Computed values

## Pca2_1 Hf0.5Zr0.5O2 (101) slab in vacuum (8 cation layers), 1×2 slab, polar along c, layer-by-layer Hf/Zr ordering, each 74 Å² cell carrying 3 added F⁻ on its positive face and 3 F in place of O on its negative face
r²SCAN+rVV10 results
remark: not checked against measurements
interlayer spacing between cation layers 7 and 8 (numbered from the positively polarized surface): 1.690 angstrom